| crystal | system | functional | remark | calculated average in-gap impurity band energy relative to the VBM [eV] | calculated bottom of the impurity band in the band gap, measured from the valence band maximum [eV] | calculated energy above the VBM of the top of the impurity band in the bandgap [eV] | filling fraction of the dopant-induced band in the gap [%] | Mg character of the in-gap impurity band [%] | contribution from the neighbours of Mg to the impurity band in the band gap [%] |
|---|---|---|---|---|---|---|---|---|---|
| 3C-SiC (space group F-43m) with 1.56% of the C atoms replaced by Mg (7.6×10²⁰ cm⁻³) | ordered neutral dopants, r2SCAN lattice parameters of the pristine host, site symmetry 3m, spin-orbit coupling neglected | LAK on r2SCAN geometries | not checked against measurements; another form is close in energy, and other methods may prefer it | 1.44 | 1.20 | 1.64 | 100 | 4 | 41 |